Simulation summary

| Formula | Space group | Method | Remark | Result |
|---|---|---|---|---|
| tetragonal RbLiCdS₂ | No. 119 | rSCAN | doubtful: it includes the strain energy of another functional's geometry | formation energy -1.23 eV atom⁻¹ |
| tetragonal Gd₃ZrO | No. 115 | MACE-MPA-0 (machine-learned potential) | - | average volume per atom 23.3 A^3/atom |
| monoclinic Mg₂Sn₄Bi₃As | No. 8 | DFT (LDA) | doubtful: it includes the strain energy of another functional's geometry | MgSn₂As₂–MgSn₂Bi₂ mixing energy (Cmc21 endmembers as reference) 30.64 meV per atom |
| tetragonal LuTiGa | No. 129 | DFT-r2SCAN | - | ρ_0λ along c 24.06 10⁻¹⁶ Ω m² |